Simulation summary

At the DFT-PBEsol level, the (100) surface plane of Pd3Au8 in C2/m, no. 12 (8.6 Å thick film) shows a work function Φ of 5.30 eV.

According to hybrid DFT (HSE06), ScNb2B4 in Immm, no. 71 has a calculated electronic band gap of 0.00 eV.